Simulation summary

When zircon (ZrSiO₄) is calculated with r2SCAN, the hole self-trapping energy is 0.32 eV and the energy of the self-trapped hole level above the valence band maximum is 1.26 eV. We ran r2SCAN on YCuI₄ (P4/nbm, #125) and found that its r2SCAN high-frequency relative permittivity is 5.26. We ran r2SCAN+rVV10 on AlIrI₂Br₄ (C2/c, #15) and found that its formation energy from the elements is -0.7 eV per atom. When HgCd₂ (P-3m1, #164) is calculated with r2SCAN+rVV10, the net magnetic moment μ is 0.0 μ_B/atom. When gallium phosphate (GaPO₄) (P2₁/c, #14) is calculated with a search for surface states (r2SCAN), the computed surface electronic gap from a semilocal exchange-correlation functional is 5.25 eV. We ran r2SCAN on MgAlF₅ (C2/c, #15) and found that its G-modulus is 51 GPa and its E-modulus is 120 GPa. We ran r2SCAN on C15 YRh₂ and found that its density is 9.28 g/cm^3, its energy relative to competing phases is -84 meV atom⁻¹, its E_coh per atom is 5.77 eV per atom and its density of states at the Fermi level is 0.48 per eV per atom. We ran r2SCAN on Nb3Mn2Si3 (Cmcm) and found that its density is 6.73 g/cm^3, its energy relative to competing phases is 65 meV atom⁻¹, its E_coh per atom is 5.53 eV per atom and its density of states at the Fermi level is 0.51 per eV per atom. We ran r2SCAN on BeAl₂SiO₆ (P-1, #2) and found that its average volume per atom is 9 Å3/atom. When MnRhTe₄ (P2₁/m, #11) is calculated with r2SCAN, the weighted surface energy of the Wulff shape is 0.36 J/m², the proportion of the equilibrium particle surface occupied by the dominant facet type is 22 %, the flatness of the minimum-surface-energy crystal shape is 1.19, the Wulff shape elongation is 1.7, the sphericity of the equilibrium crystal shape is 0.86 and the formation energy of a 5-nanometer particle is -0.315 eV per atom. We ran HSE06 on lithium aluminate (LiAlO₂) (Fd-3m, #227) and found that its computed Eg^dir is 8.33 eV. When RuIr₂Zn₉ (R-3m, #166) is calculated with r2SCAN (remark: the magnetic order is undecided), the maximum on-site magnetic moment is 0.17 Bohr magnetons, the saturation magnetic polarisation Js is 0.01 T, the abs(P(EF)) is 1 % and the FM stabilisation energy against the most favourable competing order is 1 meV per magnetic atom. We ran r2SCAN+rVV10 on Cu₃Te₄ (P-42m, #111) and found that its computed band-gap energy is 0.0 eV. When 2H-gallium(II) sulfide is calculated with HSE06, the computed band-gap energy is 2.6 eV. As measured, GaS (P63/mmc) has a band gap of 2.5 eV. When the (0001) surface of HgSb2O6 (P-31m) is calculated with r2SCAN+rVV10, the γ_surf is 0.7 J/m². We ran r2SCAN on MgPt₄Sn₇ (P-43m, #215) and found that its computed band-gap energy is 0.0 eV. We ran r2SCAN+rVV10 on K₃LaF₆ (Ia-3, #206) and found that its computed band-gap energy is 6.7 eV. When Al₂SnO₄ (Ama2, #40) is calculated with G0W0 with spin-orbit coupling, the computed band-gap energy is 5.9 eV. When HfPd5Bi2 (I4/mmm) is calculated with r2SCAN, the formation energy from the elements is -0.6 eV per atom. We ran r2SCAN+U+rVV10 on Cu₁₃O₇ (P-1, #2) and found that its computed Eg^dir is 0.27 eV. When Ag2ZnSnS4 (Pc) is calculated with r2SCAN+rVV10, the G-modulus is 16 GPa and the E-modulus is 45 GPa. We ran r2SCAN on a (10-10) slab of Zr₃₀In₄BCBi₁₈ (P31m, #157) and found that its workfunction is 4.0 eV. We ran r2SCAN on a (10-13) slab of Re₃Ir (P6₃/mmc, #194) and found that its workfunction is 4.8 eV. We ran r2SCAN on Hf₅NiSb₃ (P6₃/mcm, #193) and found that its computed band-gap energy is 0.0 eV.